At the CCSD(T)//ωB97X-D3(BJ) level, the gas-phase dissociative electron attachment e⁻ + YF → Y + F⁻ (remark: not checked against measurements; an atom's spin-orbit lowering may be too small) shows a thermochemical reaction threshold ΔE(0 K) of 3.66 eV. According to PBE0-D3(BJ)//ωB97X-D3(BJ), the gas-phase electron-impact dissociative ionization GaO + e⁻ → O⁺ + Ga + 2e⁻ (remark: not checked against measurements) has a thermochemical reaction threshold ΔE(0 K) of 17.86 eV. At the r²SCAN-D4//ωB97X-D3(BJ) level, the Ni(OH)⁺ + O + 2e⁻ channel in electron ionization of gaseous NiO(OH) (remark: not checked against measurements) shows a thermochemical reaction threshold ΔE(0 K) of 12.71 eV. According to B2GP-PLYP-D3(BJ)//ωB97X-D3(BJ), dissociative electron capture by gaseous TiF(OH)₃ to give Ti(OH)₃ + F⁻ (remark: not checked against measurements) has a thermochemical reaction threshold ΔE(0 K) of 2.45 eV. At the CCSD(T)//ωB97X-D3(BJ) level, the gas-phase dissociative electron attachment e⁻ + GaH2(OiPr) → GaH2⁻ + OiPr (remark: not checked against measurements) shows a thermochemical reaction threshold ΔE(0 K) of 3.04 eV. According to PBE0-D3(BJ)//ωB97X-D3(BJ), the gas-phase dissociative ionization e⁻ + CNMe → CN⁺ + CH3 + 2 e⁻ (parent molecule: methyl isocyanide) has a thermochemical reaction threshold ΔE(0 K) of 18.27 eV. According to ωB97M-V//ωB97X-D3(BJ), the gas-phase dissociative ionization e⁻ + Ga(OEt)3 → Ga(OEt)2⁺ + OEt + 2 e⁻ (remark: not checked against measurements; a structure keeps a stray imaginary mode) has a thermochemical reaction threshold ΔE(0 K) of 10.66 eV. At the ωB97M-V//ωB97X-D3(BJ) level, the gas-phase ion-pair formation e⁻ + AlCl3(CO) → AlCl3⁻ + CO⁺ + e⁻ (remark: not checked against measurements) shows a thermochemical reaction threshold ΔE(0 K) of 13.43 eV. According to PBE0-D3(BJ)//ωB97X-D3(BJ), the gas-phase dissociative electron attachment e⁻ + Ge(SiH3)4 → Ge(SiH3)3 + SiH3⁻ (remark: not checked against measurements) has a thermochemical reaction threshold ΔE(0 K) of 1.61 eV. At the CCSD(T)//ωB97X-D3(BJ) level, the gas-phase dissociative ionization e⁻ + PH2(NHtBu) → PH2 + NHtBu⁺ (rearranged) + 2 e⁻ (remark: not checked against measurements) shows a thermochemical reaction threshold ΔE(0 K) of 8.08 eV. According to ωB97M-V//ωB97X-D3(BJ), the gas-phase dissociative electron attachment e⁻ + EtNH2 → CH2NH2 + CH3⁻ (parent molecule: ethylamine) (remark: not checked against measurements) has a thermochemical reaction threshold ΔE(0 K) of 3.42 eV. According to ωB97M-V//ωB97X-D3(BJ), the gas-phase ion-pair formation e⁻ + TiCl3(NHMe) → TiCl3⁻ + NHMe⁺ (rearranged) + e⁻ (remark: not checked against measurements; unsure, as CCSD(T) disagrees) has a thermochemical reaction threshold ΔE(0 K) of 6.82 eV. According to PBE0-D3(BJ)//ωB97X-D3(BJ), the gas-phase dissociative ionization e⁻ + HfCp2Me2 → HfCpMe2 + Cp⁺ + 2 e⁻ (remark: not checked against measurements) has a thermochemical reaction threshold ΔE(0 K) of 12.60 eV. At the r²SCAN-D4//ωB97X-D3(BJ) level, the gas-phase dissociative ionization e⁻ + NbMe4 → NbMe3⁺ + CH3 + 2 e⁻ (remark: not checked against measurements) shows a thermochemical reaction threshold ΔE(0 K) of 9.00 eV. At the r²SCAN-D4//ωB97X-D3(BJ) level, the gas-phase dissociative ionization e⁻ + GaH3(NMe3) → GaH3 + NMe3⁺ + 2 e⁻ (remark: not checked against measurements) shows a thermochemical reaction threshold ΔE(0 K) of 8.58 eV. At the r²SCAN-D4//ωB97X-D3(BJ) level, the polar dissociation of an isolated B(SiH₃)Cl₂ molecule to BCl₂⁺ and SiH₃⁻ by electron impact (remark: not checked against measurements) shows a thermochemical reaction threshold ΔE(0 K) of 9.56 eV.